Calculations on a two-dimensional crystal of MoReS$_4$ (molybdenum rhenium sulfide) (biaxial in-plane strain ε = +4.5%) with PBEsol yield an electron work function of 4.39 eV.

With WC, we obtain for a two-dimensional crystal of titanium trichloride an electron work function of 5.05 eV.

Calculations on a two-dimensional crystal of zirconium silicon telluride (+3% uniaxial strain along the shortest lattice vector, other dimensions fixed) with PBEsol yield an electron work function of 4.80 eV.

With HSE06+D3(BJ), we obtain for a two-dimensional crystal of ordered Sn$_{0.5}$Ge$_{0.5}$Bi$_2$Se$_4$ (biaxial in-plane strain ε = +2%) (remark: doubtful) an electron work function of 6.11 eV.

With MS2, we obtain for a two-dimensional crystal of niobium disulfide (ε$_{yy}$ = +2%, other strain components zero, y in-plane and ⊥ shortest lattice vector) an electron work function of 5.43 eV.

With LDA, we obtain for a two-dimensional crystal of tantalum disulfide (uniaxial strain of +1.2% in the sheet plane, transverse to the shortest primitive vector) an electron work function of 6.22 eV.

With PBEsol, we obtain for a two-dimensional crystal of vanadium(III) oxychloride (biaxial in-plane strain ε = +2.4%) an electron work function of 5.42 eV.

Calculations on a two-dimensional crystal of vanadium disulfide (lattice fixed to that of TaS$_2$) with PBEsol yield an electron work function of 5.68 eV.

Calculations on a two-dimensional crystal of NbMoTe$_4$ (niobium molybdenum telluride) with r²SCAN yield an electron work function of 5.16 eV.

Calculations on an atomically thin sheet of Ta3TeSeS4 with LDA (remark: doubtful) yield an electron work function of 4.86 eV.

With LDA, we obtain for a sheet of WSnSeS3 (on the lattice of WReSeS3) an electron work function of 5.60 eV.

Calculations on a sheet of ZnIn2Te4 with LDA (remark: doubtful) yield an electron work function of 5.92 eV.

With PBEsol, we obtain for a two-dimensional crystal of HfZrTaS$_6$ (hafnium zirconium tantalum sulfide) (biaxial in-plane strain ε = +2.4%) (remark: doubtful) an electron work function of 5.27 eV.

With PBEsol, we obtain for a sheet of WNI an electron work function of 3.39 eV.

With PBEsol, we obtain for a two-dimensional crystal of ordered Hf$_{0.5}$Zr$_{0.5}$STe (ε$_{yy}$ = +1.5%, other strain components zero, y in-plane and ⊥ shortest lattice vector) an electron work function of 5.07 eV.

With r²SCAN, we obtain for a two-dimensional crystal of americium oxybromide (remark: doubtful) an electron work function of 5.67 eV.